Q: What does PET-OMat-S (machine-learned potential) give for Pd3Co3FeMn [Pmmm] (shear strain of +4.5% between the [100] and [001] directions)?
A: The E(ε) − E(0) is 8.816 meV per atom and the shear stress is 4.796 GPa.

Task: estimate the GGA-PBE result for CuLaOSe [P4/nmm] (+2% (110) biaxial strain).
Answer: E(ε) − E(0) 4.847 meV per atom

Q: What does PET-OMat-S (machine-learned potential) give for TmZrSb [I4/mmm] (+3.6% uniaxial strain along [110], other dimensions held)?
A: The E(ε) − E(0) is 13.00 meV per atom and the longitudinal stress in uniaxial tension (+) or compression (−) is 4.411 GPa.

Task: estimate the r²SCAN result for Ti2CaBaO6 [P4/mmm] (uniaxial [110] strain of +1.6%).
Answer: E(ε) − E(0) 2.656 meV per atom and longitudinal stress in uniaxial tension (+) or compression (−) 4.644 GPa

Q: What does PET-OMat-S (machine-learned potential) give for ordered Si0.5Ge0.5 [R-3m] ([11-20] axis strained by +2%, remaining dimensions unchanged)?
A: The E(ε) − E(0) is 4.007 meV per atom and the longitudinal stress in uniaxial tension (+) or compression (−) is 2.875 GPa.

Task: estimate the PET-MAD-S 1.6 (machine-learned potential) result for ordered Ge0.25Si0.75C [P3m1] (+1.5% (0001) biaxial strain).
Answer: E(ε) − E(0) 8.034 meV per atom and mean in-plane stress σ∥ (positive = tensile) 7.762 GPa

Q: What does SevenNet-l3i5 (machine-learned potential) give for TiZrHf2O8 [P2] ([001] axis strained by +1.6%, remaining dimensions unchanged)?
A: The E(ε) − E(0) is 2.283 meV per atom and the longitudinal stress in uniaxial tension (+) or compression (−) is 3.328 GPa.

Task: estimate the PET-OMat-S+D3(BJ) (machine-learned potential) result for PtSnS4 [P3m1] (uniaxial [11-20] strain of -2.4%).
Answer: E(ε) − E(0) 5.188 meV per atom and longitudinal stress in uniaxial tension (+) or compression (−) -3.387 GPa

Task: estimate the PET-OMat-S (machine-learned potential) result for HfZr7N8 [I4/mmm] (-1% uniaxial strain along [100]).
Answer: E(ε) − E(0) 1.705 meV per atom and longitudinal stress in uniaxial tension (+) or compression (−) -4.649 GPa

Task: estimate the MACE-MPA-0 (machine-learned potential) result for B3 BeS ([001] axis strained by +1.5%, remaining dimensions unchanged).
Answer: E(ε) − E(0) 1.651 meV per atom and longitudinal stress in uniaxial tension (+) or compression (−) 2.415 GPa

Task: estimate the GGA-PBEsol result for TiHfCd2O6 [R3] (under biaxial strain of +2% in the (0001) plane, other dimensions fixed).
Answer: E(ε) − E(0) 12.99 meV per atom and mean in-plane stress σ∥ (positive = tensile) 8.555 GPa

Task: estimate the GGA-PBE result for Zn2MgCdTe4 [Pmm2] (uniaxial [010] strain of +1.5%).
Answer: E(ε) − E(0) 0.979 meV per atom and longitudinal stress in uniaxial tension (+) or compression (−) 0.674 GPa